Computed values

transition-state theory on ωB97M-V//r2SCAN+rVV10 run on a-Si₃N₄ with an areal density of 4.3 per nm² for NH₂ and 4.3 per nm² for NH, tetrakis(dimethylamido)titanium adsorbed on a full inhibitor layer of acetic acid (bound by AcOH + NH2* → C2H3O2* + NH3; 4.3 per nm²), 1.16 nm² supercell, gas pressure 10 Pa (remark: not checked against measurements; one patch of a glass that a learned potential made; the slab has a lower form; with estimated vibrations) finished: log10 θeq of the intact molecule at 250 °C, neglecting reactions = -6.2
transition-state theory on optB88-vdW//r2SCAN+rVV10 run on clean (0001) facet of Ru, (cyclopentadienyl)tris(dimethylamido)hafnium adsorbed on a full inhibitor layer of methanesulfonic acid (bound by MeSO3H → CH3SO3* + ½ H2; 5.7 per nm²), less one molecule per cell,, 1.57 nm² supercell, gas pressure 10 Pa (remark: not checked against measurements; with estimated vibrations) finished: log10 θeq of the intact molecule at 250 °C, neglecting reactions = -7.7
transition-state theory on rev-vdW-DF2//r2SCAN+rVV10 run on amorphous SiO₂ with 4.1×10¹⁴ OH/cm², tris(acetylacetonato)ruthenium adsorbed on a full inhibitor layer of bis(dimethylamino)dimethylsilane (bound by SiMe2(NMe2)2 + H* → SiC4H12N* + C2H7N; 2.1 per nm²), less one molecule per cell,, 1.45 nm² supercell, gas pressure 10 Pa (remark: not checked against measurements; one patch of a glass that a learned potential made; the reference layer relaxed to a lower form; the slab has a lower form; with estimated vibrations) finished: log10 θeq of the intact molecule at 250 °C, neglecting reactions = -5.8
transition-state theory on optB88-vdW//r2SCAN+rVV10 run on clean (110) facet of W, HfCl4 adsorbed on a full inhibitor layer of acetylacetone (enol) (bound by Hacac → C5H7O2* + ½ H2; 2.7 per nm²), 1.48 nm² supercell, gas pressure 10 Pa (remark: not checked against measurements; with estimated vibrations) finished: log10 θeq of the intact molecule at 250 °C, neglecting reactions = -8.9
transition-state theory on ωB97M-V//r2SCAN+rVV10 run on amorphous Al2O3 with 7.2 OH per nm², Mo(CO)6 adsorbed on a full inhibitor layer of methanesulfonic acid (bound by MeSO3H + OH* → CH3SO3* + H2O; 3.6 per nm²), less one molecule per cell,, 1.11 nm² cell, gas at 10 Pa (remark: not checked against measurements; one patch of a glass that a learned potential made; the slab has a lower form; with estimated vibrations) finished: log10 θeq of the intact molecule at 250 °C, neglecting reactions = -5.3